We ran HSE12+SOC on tetragonal Y₆Au₄AlGa (space group #139) and found that its mean density of states in a window of roughly ±0.4 eV centred on EF is 0.386 states/eV per atom and its energy of mixing ΔE_mix (reference states: Y₃Au₂Al and Y₃Au₂Ga, both in space group P4/mmm) is 2.494 meV atom⁻¹.

We ran AM05 on La2AsSe (space group C2/c) and found that its mean density of states in a window of roughly ±0.4 eV centred on EF is 0.425 states/eV per atom.

We ran GGA-PBEsol on a neutral cobalt vacancy in hexagonal Ta₂CoAl₃ (space group #194) (supercell size: 36 atoms) and found that its mean density of states in a window of roughly ±0.4 eV centred on EF is 0.706 states/eV per atom.

When a silver dopant on a zinc site in cubic MgNi₄Zn (space group #216) (1/4 substitution) is calculated with HSE12s, the mean density of states in a window of roughly ±0.4 eV centred on EF is 0.578 states/eV per atom.